First-principles data

Compound & Symmetry & Method & Result \\
\hline
AgTlLi2Cl6 & R3, No. 146 & r²SCAN & electron density of states mass 0.67 m_e; effective density of conduction states at 300 K 1.4e+19 per cm³; distance to the next conduction band 3.80 eV; hole mass 5.1 m_e; hole density of states mass 6.8 m_e; effective density of valence states at 300 K 4.4e+20 per cm³ \\
rhombohedral AsSb & R$\bar{3}$m, rhombohedral & r2SCAN+rVV10 & colour CIELAB (L*) 82; colour CIELAB (a*) 2; colour CIELAB (b*) -5; colour CIELAB (C*) 5 \\